Calculated properties

When the aqueous-phase reaction between B(OH)2(NHBH2) and H3PO4 giving P(O)(OH)2(OB(OH)2) and BH2(NH2) (undissociated species, c = 1 mol/L, pure H2O as implicit solvent only) is calculated with ωB97M-V/SMD//B3LYP-D4 (remark: checked against only a few measurements), the free-energy change ΔG from reactants to products at 25 °C is -28.8 kJ mol⁻¹ and the electronic reaction energy is -31.6 kJ mol⁻¹. When LaNi2Sn2 (I4/mmm) (r2SCAN structure) is calculated with r²SCAN + Boltzmann transport with a constant mean free path (remark: this method missed its lab check), the apparent carrier concentration from the magnitude of the mean Hall coefficient at 295 K is 3.72 ×10²² cm⁻³ and the Hall-effect mobility at 295 K per nm of carrier mean free path is 1.36 cm2/V·s. We ran r²SCAN on r²SCAN+rVV10 geometries on intact adsorbed RuCpEt(CO)2 on bare Ru(0001) (coverage 0.99 per nm²) (remark: at best metastable, as a reacted form is lower) and found that its work function Φ of the adsorbate/substrate system is 3.95 eV. We ran RPBE on rescaled r²SCAN geometries on the substitutional-interstitial Mg-H pair (Mg on the Cu site) in copper (Fm-3m, cubic) (108-site supercell, pair separation 4.01 Å, 1 common host neighbor, H coordinated by 6 Cu) (remark: not checked against measurements) and found that its Eb (positive if bound) is 0.002 eV. When perovskite-type SrTiO3 in which barium replaces 4 of the strontium atoms in 8 formula units (one quasi-random cell, (001) film clamped to the lattice of LaNiO3, space group P42mc) is calculated with r²SCAN+rVV10 (remark: not checked against measurements; functionals give different forms of the perovskite cell; for one orientation of the dopants), the Ba effective coordination number is 11.6, the maximum barium offset with respect to its site in the ideal structure is 0.19 Å, the average distance from Ti to its bonded neighbors is 1.896 Å, the shortest nearest-neighbour bond length at Ti sites is 1.810 Å, the Ti effective coordination number is 5 and the maximum titanium offset with respect to its site in the ideal structure is 0.28 Å. We ran optB88-vdW//rev-vdW-DF2 on Co/Si-terminated CoSi2(110) with adsorbed CH2CCCCH2 (remark: the same calculation in rev-vdW-DF2 missed its lab check on binding energies) and found that its harmonic Gibbs free energy of adsorption at 10 Pa and 200 °C is -1.60 eV, its harmonic Gibbs free energy of adsorption at 10 Pa and 300 °C is -1.29 eV and its harmonic Gibbs free energy of adsorption at 10 Pa and 400 °C is -0.98 eV. When an O vacancy in amorphous In-Ga-Zn oxide (In:Ga:Zn = 1:3:2) (mean over sites) is calculated with DFT-HSE06 (remark: a learned potential made the glass; not checked against measurements; the RPA puts such levels lower in energy), the (0/+2) charge transition level below the CBM is 0.30 eV, the trap depth below EC of the (+2/0) level, after any downhill migration hop in each charge state is 0.15 eV and the +2/0 transition level below the conduction band, with both charges kept at one site is 0.39 eV. We ran DFT-r2SCAN on an O atom (bonded to 2 In and 2 Zn; 3.28 Å from the defect) at an O vacancy holding one H (charge +1; as H on metal; the missing O was bonded to 1 In, 2 Ga and 1 Zn; nearest metals Zn at 1.9 Å, In at 2.0 Å, Ga at 2.4 Å, Ga at 2.9 Å and Ga at 3.2 Å) in amorphous multicomponent oxide with In, Ga and Zn cations in a mole ratio of 1:2:1 (remark: such values missed their lab check; a learned potential made the glass; includes a lasting rearrangement of the glass) and found that its ¹⁷O NMR quadrupolar coupling parameter C_Q is -2.44 MHz and its quadrupolar asymmetry parameter ηQ is 0.59. We ran transition-state theory with Eckart tunneling on r²SCAN-D4//ωB97X-D3(BJ) on the gas-phase reaction CH3C(O)OH + cyclo[OSiH2OSiH2OSiH2] → CH3C(O)OSiH2OSiH2OSiH2OH (second reactant: a molecular model of a siloxane ring of three Si; surface modeled: silica) (remark: not checked against measurements) and found that its log10 k at 100 °C (high-pressure limit, k in cm³ molecule⁻¹ s⁻¹) is -21.6, its log10 k at 200 °C (high-pressure limit, k in cm³ molecule⁻¹ s⁻¹) is -20.1, its log10 k at 300 °C (high-pressure limit, k in cm³ molecule⁻¹ s⁻¹) is -19.2 and its log10 k at 400 °C (high-pressure limit, k in cm³ molecule⁻¹ s⁻¹) is -18.5. When the 3C polytype of SiC (F-43m) with nitrogen substituting for 3.7% of the carbon at a dopant density of 1.8×10²¹ cm⁻³ (periodic neutral impurities, r2SCAN lattice of the undoped host, spin-orbit coupling neglected) is calculated with TASK on r²SCAN geometries (remark: the same calculation in HSE06 missed its lab check), the Fermi energy EF above the valence-band maximum (VBM) is 2.700 eV, the electron optical effective mass is 0.358 m0 and the intraband plasma frequency is 2.63 eV. When an O atom (bonded to 3 In; 2.57 Å from the defect) at an O vacancy (charge +2; the missing O was bonded to 4 In; nearest metals In at 2.1 Å, In at 2.2 Å, In at 2.3 Å, In at 2.7 Å and In at 3.5 Å) in amorphous In2O3 is calculated with DFT-r2SCAN (remark: not checked against measurements; a learned potential made the glass; the structure isn't a minimum in HSE06; includes a lasting rearrangement of the glass; without the cell's charged background, about 0.2 eV higher per unit of positive charge; with the core hole its sign may differ), the initial-state chemical shift of the O 1s binding energy from its mean in the defect-free film is -0.25 eV and the initial-state oxygen 1s core-electron binding energy minus that of the same atom without the defect is 0.15 eV. When gaseous TeH(OMe) (name: hydrido(methoxo)tellurium) is calculated with ωB97X-D3(BJ), the ZPE is 1.322 eV, the lowest vibrational frequency in the harmonic approximation is 163 1/cm and the ω_max (harmonic) is 3128 1/cm.